Calculated properties

Compound  Symmetry  Theory  Remark  Result  measured
Mn4Fe3ZnC2  Pmmm  r²SCAN  -  highest magnetic moment on any atom 4.28 μ_B; μ0M 1.17 T; absolute value of the spin polarization at EF 9 %; energetic preference for ferromagnetism over the lowest-lying alternative ordering -32 meV per magnetic atom  -
MgMn2O4  Pm  r2SCAN+U  -  highest magnetic moment on any atom 3.64 μ_B; μ0M 0.00 T; absolute value of the spin polarization at EF 0.0 %; energetic preference for ferromagnetism over the lowest-lying alternative ordering -30 meV per magnetic atom  MgMn2O4 (phase not stated): saturation moment per atom = 0.029 μB (4.2 K, approximate)
MnF2  Aea2  r2SCAN+U  -  highest magnetic moment on any atom 4.27 μ_B; μ0M 0.00 T; energetic preference for ferromagnetism over the lowest-lying alternative ordering -12 meV per magnetic atom  MnF2 (rutile, P42/mnm): ordered moment = 5 μB (for Mn)
BaEu2HfO6  C2/m  r²SCAN  the magnetic order is undecided  highest magnetic moment on any atom 5.97 μ_B; μ0M 0.73 T; energetic preference for ferromagnetism over the lowest-lying alternative ordering 0.0 meV per magnetic atom  -
Zr2Co3Sb2  P-4m2  r²SCAN  -  highest magnetic moment on any atom 1.51 μ_B; μ0M 0.30 T; absolute value of the spin polarization at EF 93 %; energetic preference for ferromagnetism over the lowest-lying alternative ordering 26.4 meV per magnetic atom  -
Ca6Ni16P7  Fm-3m  r²SCAN  -  highest magnetic moment on any atom 0.04 μ_B; μ0M 0.03 T; absolute value of the spin polarization at EF 2 %; energetic preference for ferromagnetism over the lowest-lying alternative ordering 12 meV per magnetic atom  -
CsKFe4O7  F-43m  r2SCAN+U  -  highest magnetic moment on any atom 3.66 μ_B; μ0M 0.00 T; energetic preference for ferromagnetism over the lowest-lying alternative ordering -203 meV per magnetic atom  -
ZnWMoO4  Ima2  r2SCAN+U  -  highest magnetic moment on any atom 1.70 μ_B; μ0M 0.00 T  -
HfNi3B2  P6/mmm  r²SCAN  -  highest magnetic moment on any atom 0.24 μ_B; μ0M 0.21 T; absolute value of the spin polarization at EF 19 %; energetic preference for ferromagnetism over the lowest-lying alternative ordering 10 meV per magnetic atom  -
V2Si2O7  C2/m  r²SCAN  -  highest magnetic moment on any atom 1.54 μ_B; μ0M 0.00 T; energetic preference for ferromagnetism over the lowest-lying alternative ordering -3 meV per magnetic atom  -
CoMoF6  R-3  r2SCAN+U  -  highest magnetic moment on any atom 2.65 μ_B; energetic preference for ferromagnetism over the lowest-lying alternative ordering -22 meV per magnetic atom  -
CsCl-type MnHg  -  r²SCAN  -  highest magnetic moment on any atom 4.25 μ_B; μ0M 0.00 T; absolute value of the spin polarization at EF 0.0 %; energetic preference for ferromagnetism over the lowest-lying alternative ordering -56 meV per magnetic atom  ordered moment = 3.7 μB (powder, for Mn, neutron diffraction)
SrMnSi2O6  C2/c  r2SCAN+U  -  highest magnetic moment on any atom 4.26 μ_B; μ0M 0.00 T; energetic preference for ferromagnetism over the lowest-lying alternative ordering -2 meV per magnetic atom  -
LiMnF4  I4_1md  r²SCAN  -  highest magnetic moment on any atom 3.25 μ_B; μ0M 0.70 T; energetic preference for ferromagnetism over the lowest-lying alternative ordering 2.8 meV per magnetic atom  -
Mn4P2Se  I-4m2  r2SCAN+rVV10  -  highest magnetic moment on any atom 4.15 μ_B; μ0M 0.00 T; energetic preference for ferromagnetism over the lowest-lying alternative ordering -237 meV per magnetic atom  -
LuZr2Te2  I4mm  GGA-PBE  -  highest magnetic moment on any atom 0.53 μ_B; μ0M 0.00 T; absolute value of the spin polarization at EF 0.0 %; energetic preference for ferromagnetism over the lowest-lying alternative ordering -29 meV per magnetic atom  -